First-principles data

r2SCAN+rVV10 run on bare h-La2O3(0001), surface O atom (bonded to 3 La, and to Si of the adsorbate; 0.6 Å above the adsorbate-free surface's top heavy atom) beside intact adsorbed SiMe2(NMe2)2, at a coverage of 0.83/nm² finished: d_min(O–La) = 2.53 Å, largest bonded O–La distance = 2.57 Å, interatomic distance of the O-Si bond (substrate to adsorbate) = 1.71 Å